Calculated properties

Rh2O3(III)-type In2O3 by r2SCAN -> lowest optical phonon at the zone centre (negative if imaginary) 61.55 cm⁻¹, mean electronic relative permittivity 4.584, long-wavelength refractive index (mean over directions) 2.141 [experiment: In2O3 (Ia-3): electronic permittivity = 4.5, refractive index = 1.95 (at 1250 nm)]
AuSbS (space group C2/m) by PET-OMAD-S (machine-learned potential) -> lowest optical phonon at the zone centre (negative if imaginary) 50.98 cm⁻¹
cadmium lanthanum manganese oxide (CdLa2MnO6) (space group R-3) by MACE-MPA-0+D3(BJ) (machine-learned potential) -> lowest optical phonon at the zone centre (negative if imaginary) 82.24 cm⁻¹
sodium zinc bismuth antimonide (NaZnBiSb) (space group I4/mmm) by PET-OMat-S (machine-learned potential) -> lowest optical phonon at the zone centre (negative if imaginary) -34.65 cm⁻¹
Cs2TlScCl6 (space group P4/mmm) by PET-OMAD-S (machine-learned potential) -> lowest optical phonon at the zone centre (negative if imaginary) -139.2 cm⁻¹
chromium tantalum vanadium boride (CrTa4VB6) (space group P2/m) by MACE-MPA-0 (machine-learned potential) -> lowest optical phonon at the zone centre (negative if imaginary) 129.6 cm⁻¹
C8H6O4 (space group P-1), at 2 GPa by r²SCAN+D3(BJ) -> lowest optical phonon at the zone centre (negative if imaginary) 82.18 cm⁻¹
Ta4MoSi3C8 (space group P3m1) by PET-OMat-S (machine-learned potential) -> lowest optical phonon at the zone centre (negative if imaginary) 23.05 cm⁻¹